First-principles data

## TaPdCu$_{4}$ [F-43m], Ag replacing Pd, 1 out of 4
BLYP results
DOS within ~0.4 eV of E$_{F}$: 0.455 states/eV per atom

## rock-salt ScP [Fm-3m], S substituting for P, 1 in 27
DFT-PBEsol results
DOS within ~0.4 eV of E$_{F}$: 0.148 states/eV per atom

## Ti$_{3}$VTe$_{8}$ [R-3m], sheet, 2 layers thick
HSE12 results
work function φ: 5.3 eV

## GaBPSb [Cm], neutral Sb vacancy (site 2 of 3), 24-atom simulation cell
rev-vdW-DF2 results
DOS within ~0.4 eV of E$_{F}$: 0.158 states/eV per atom

## YRh$_{2}$B$_{2}$C [I4/mmm], (100) facet, 3.7 Å thick film
DFT-PBEsol results
DOS within ~0.2 eV of E$_{F}$: 0.413 states/eV per atom

## Cd2Sn2P3Sb [C2], Si substituting for P (site 2 of 2), 1 in 12
BEEF-vdW results
substitution energy E$_{sub}$: 1.3 eV

## V$_{4}$ZnGeC$_{2}$ [P-6m2], S replacing C, 1 out of 8
rVV10 results
remark: doubtful: it includes the strain energy of another functional's geometry
substitution energy E$_{sub}$: 1.1 eV

## RhCu$_{4}$Zn$_{5}$ [P4/mmm], (110) facet, 8.3 Å thick film
DFT-r2SCAN results
⟨d$_{NN}$⟩: 2.531 Å
extent of the slab's atomic coordinates along the surface normal: 6.784 Å
separation of the closest pair of atoms: 2.503 Å

## NiSi2 [I4/mmm], under -0.75% of biaxial strain in the (001) plane
DFT (LDA) results
DOS within ~0.4 eV of E$_{F}$: 0.288 states/eV per atom

## Cd$_{2}$Mn$_{3}$O$_{8}$ [C2/m], (110) facet, 5.0 Å thick film
DFT-PBEsol results
remark: not the ground state
max. atomic spin moment m$_{s}$: 2.611 μ_B

## Zn2Ga2Al3 [P-1], neutral Ga vacancy, 28-atom cell, from the pure elements
r2SCAN-L results
remark: doubtful: it includes the strain energy of another functional's geometry
defect formation enthalpy ΔH$_{f}$: 0.0 eV

## NiAu$_{5}$ [C2/m]
PET-OMat-S (machine-learned potential) results
remark: without LO-TO splitting
highest optical phonon frequency at Γ: 191 cm^-1

## Pt [P63/mmc]
DFT-HSE06 results
calculated bandgap: 0.0 eV
measured: Pt (Fm-3m): band gap 0 eV (a metal, no gap)

## celestine (strontium sulfate) [Pnma], (001) facet, 6.9 Å thick film
HSEsol results
valence band maximum below the vacuum level: 8.4 eV

## Ta$_{7}$Rh$_{6}$ [R-3m], (10-11) facet, 13.3 Å thick film
PET-MAD-S 1.6 (machine-learned potential) results
γ$_{surf}$: 2.9 J/m²

## Y$_{3}$NiSn$_{5}$ [P31m], neutral Sn vacancy (10-fold site), 27-atom simulation cell, with respect to the elemental phases
DFT-PBEsol results
defect formation enthalpy ΔH$_{f}$: 0.9 eV

## CuPtF$_{6}$ [P-1]
SOGGA11-X results
remark: doubtful
calculated largest energy gap near the Fermi level: 6.766 eV

## K$_{2}$NiBr$_{5}$ [P4/mmm], Se replacing Br (5-fold site), 1 out of 20
DFT-PBEsol results
remark: doubtful
total spin magnetic moment of the cell: 0.649 μ_B

## Hf2ZrTi5N8 [R3m], C substituting for N (site 2 of 8), 12.5% C
r2SCAN+SOC results
DOS within ~0.4 eV of E$_{F}$: 0.361 states/eV per atom

## GeSi$_{5}$ [P2$_{1}$/m]
DFT-PBEsol results
cell volume per atom: 20 Å^3/atom

## W$_{2}$Mo$_{4}$AlGa [Pmmm]
DFT-r2SCAN results
bulk modulus B: 251 GPa

## C15 YbPt$_{2}$, neutral Yb vacancy, Yb-rich limit, 24-atom supercell
DFT (LDA) results
defect formation enthalpy ΔH$_{f}$: 3.2 eV

## GaAlAsSb [Cm]
PET-MAD-S 1.6 (machine-learned potential) results
remark: without LO-TO splitting
highest optical phonon frequency at Γ: 236 cm^-1

## hexagonal palladium monotelluride, W replacing Pd, 1 out of 16
AM05 results
DOS within ~0.4 eV of E$_{F}$: 0.599 states/eV per atom